{"formula": "Si dangling bond backed by Si_2O, with added NH2, in the interface region of Al2O3 on a Si(001) substrate", "case": "0.6 Å into the Si from interface 2, the lower (001) face of Si against Al2O3", "xc": "HISS", "remark": "one site in one model; the site was built around H, so may be tight; a lower structure may be missing; the passivant also bonds to other atoms; not checked against measurements", "binding energy (positive if bound) relative to a free NH2 radical (charge 0 before and after) [eV]": 4.41, "binding energy (positive if bound) relative to a free NH2 radical (Fermi level at the VBM of Si) [eV]": 4.00, "binding energy (positive if bound) relative to a free NH2 radical (Fermi level at mid-gap of Si) [eV]": 4.41, "binding energy (positive if bound) relative to a free NH2 radical (Fermi level at the CBM of Si) [eV]": 3.78}